Calculated properties

rev-vdW-DF2 run on Al(CH3)3Cl(ads) → Al(CH3)3(ads) + Cl(ads) on NiAl(110) with mixed Al/Ni termination (remark: this method missed its lab check; only an estimate, as no saddle converged) finished: reaction barrier measured from the adsorbed reactant = 0.25 eV
optB88-vdW//rev-vdW-DF2 run on bond scission of adsorbed BCl2 that gives BCl* and Cl* on cobalt (0001) (remark: the same calculation in rev-vdW-DF2 missed its lab check; the saddle has no imaginary mode on a rigid slab; the saddle is mainly another motion than the bond's breaking) finished: reaction barrier measured from the adsorbed reactant = 0.02 eV
rev-vdW-DF2 run on Mo(110) surface reaction Cp → cyclo[CCHCHCHCH] + H (all species adsorbed) (remark: this method missed its lab check) finished: reaction barrier measured from the adsorbed reactant = 0.75 eV
rev-vdW-DF2 run on the reaction SiH3CH2CHCH2* → CH2CHCH2* + SiH3* on Si-terminated MnP-type RhSi(011) (axes b < a < c) (remark: this method missed its lab check; it probably has a faster way to split) finished: reaction barrier measured from the adsorbed reactant = 1.60 eV, apparent activation barrier, referenced to the gas-phase reactant = 0.57 eV
RPBE//rev-vdW-DF2 run on SiBrCH3* dissociation to CH3* + SiBr* on Si-terminated WSi2(112) (tetragonal phase) (remark: a much lower path may exist) finished: reaction barrier measured from the adsorbed reactant = 1.39 eV
rev-vdW-DF2 run on Al(C2H5)3Cl* → Al(C2H5)2Cl* + C2H5* on Al-terminated Al3Ta(110) (remark: this method missed its lab check; only an estimate, as no saddle converged) finished: reaction barrier measured from the adsorbed reactant = 0.43 eV
optB88-vdW//rev-vdW-DF2 run on bond scission of adsorbed CH3C(CH)CHC(CH2)CH2 that gives CH3C(C)CHC(CH2)CH2* and H* on ruthenium (10-15) (remark: the same calculation in rev-vdW-DF2 missed its lab check) finished: reaction barrier measured from the adsorbed reactant = 0.52 eV
r²SCAN+rVV10//rev-vdW-DF2 run on reaction CH2C(CH2)NCCHN* → CH2C(CH2)NC* + HCN* on Ni-terminated δ-Ni2Si(100) (axes b < a < c) (remark: the same calculation in rev-vdW-DF2 missed its lab check) finished: reaction barrier measured from the adsorbed reactant = 1.18 eV
rev-vdW-DF2 run on reaction RhCp(CO)2* → RhCp(CO)* + CO* on Rh(111) precovered with 3.8 NH per nm², periodic surface cell of 1.57 square nanometres (remark: this method missed its lab check on clean surfaces' barriers) finished: reaction barrier measured from the adsorbed reactant = 0.28 eV, apparent activation barrier, referenced to the gas-phase reactant = -2.60 eV, coverage-induced shift of the transition-state energy from its clean-surface value, both relative to the gas phase = 0.53 eV
optB88-vdW//rev-vdW-DF2 run on CH3N(CH)CH2(ads) → CH3N(CH)CH(ads) + H(ads) on IrAl(110) with mixed Al/Ir termination (remark: the same calculation in rev-vdW-DF2 missed its lab check) finished: reaction barrier measured from the adsorbed reactant = 0.95 eV
r²SCAN+rVV10//rev-vdW-DF2 run on dissociation of adsorbed Mo(NH)(PF3)3 into adsorbed MoN(PF3)3 and H on Mo/N-terminated β-Mo2N(001) (remark: the same calculation in rev-vdW-DF2 missed its lab check) finished: reaction barrier measured from the adsorbed reactant = 1.30 eV
rev-vdW-DF2 run on hydrogen transfer from adsorbed SiHCl2 to the Si-terminated (10-11) surface of hexagonal MoSi2 to form adsorbed SiCl2 (remark: this method missed its lab check; the saddle is mainly another motion than the bond's breaking) finished: reaction barrier measured from the adsorbed reactant = 0.00 eV
RPBE//rev-vdW-DF2 run on the reaction SiHCl3* → SiHCl2* + Cl* on Ni/Si-terminated NiSi(111) (remark: a lower path, on which other bonds change too, may exist; the reactant is unbound in this method, so this means little) finished: reaction barrier measured from the adsorbed reactant = 0.90 eV
rev-vdW-DF2 run on reaction Mo(C6H6)* → Mo(cyclo[CCHCHCHCHCH])* + H* on Si-terminated Mo3Si(110) (remark: this method missed its lab check) finished: reaction barrier measured from the adsorbed reactant = 1.67 eV
optB88-vdW//rev-vdW-DF2 run on reaction Ru(EtCp)2* → Ru(EtCp)* + (EtCp)* on Ru/Si-terminated CsCl-type RuSi(110) (remark: the same calculation in rev-vdW-DF2 missed its lab check; the saddle is mainly another motion than the bond's breaking) finished: reaction barrier measured from the adsorbed reactant = 2.06 eV, apparent activation barrier, referenced to the gas-phase reactant = 1.04 eV
rev-vdW-DF2 run on C2* decomposition to 2 C* over TiN(100) with mixed N–Ti termination (remark: this method missed its lab check) finished: reaction barrier measured from the adsorbed reactant = 1.50 eV
r²SCAN+rVV10//rev-vdW-DF2 run on reaction Ir(acac)2* → Ir(acac)* + acac* on Si-terminated IrSi(011) (axes b < a < c), acac: acetylacetonate (remark: the same calculation in rev-vdW-DF2 missed its lab check) finished: reaction barrier measured from the adsorbed reactant = 0.65 eV
RPBE//rev-vdW-DF2 run on bond scission of adsorbed Ir(CH2CHCH2)2 that gives Ir(CH2CHCH2)(CH2CCH2)* and H* on iridium (111) (remark: the barrier may be far too high, as the path may not begin at the reactant's lowest pose) finished: reaction barrier measured from the adsorbed reactant = 0.43 eV
r²SCAN+rVV10//rev-vdW-DF2 run on CHNH(ads) → HCN(ads) + H(ads) on Al3Sc(111) with mixed Al/Sc termination (remark: the same calculation in rev-vdW-DF2 missed its lab check) finished: reaction barrier measured from the adsorbed reactant = 1.29 eV
RPBE//rev-vdW-DF2 run on cyclo[CH(SiCl2)CHCHCHCH]* → cyclo[CH(SiCl)CHCHCHCH]* + Cl* on the Si-terminated (111) surface of NiSi2 finished: reaction barrier measured from the adsorbed reactant = 0.97 eV
optB88-vdW//rev-vdW-DF2 run on the reaction CH3N(CH3)CHC(CH2)O* → CH3N(CH2)CHC(CH2)O* + H* on Cu(111) (remark: the same calculation in rev-vdW-DF2 missed its lab check) finished: reaction barrier measured from the adsorbed reactant = 0.84 eV
rev-vdW-DF2 run on the reaction Al(C2H5)(Cp)* → Al(C2H5)* + (Cp)* on Al/Co-terminated CoAl(110) (remark: this method missed its lab check) finished: reaction barrier measured from the adsorbed reactant = 0.45 eV
RPBE//rev-vdW-DF2 run on SiCl3I(ads) → SiCl3(ads) + I(ads) on TiSi2(111) (C54 phase, Si termination, Si precoverage 8.8 nm⁻²), periodic surface cell of 1.36 square nanometres (remark: the reactant is unbound in this method, so this means little) finished: reaction barrier measured from the adsorbed reactant = 0.76 eV
RPBE//rev-vdW-DF2 run on reaction Ru(chd)* → Ru* + chd* on Al-terminated RuAl(100), chd: 1,3-cyclohexadiene (remark: only an estimate, as no saddle converged) finished: reaction barrier measured from the adsorbed reactant = 1.76 eV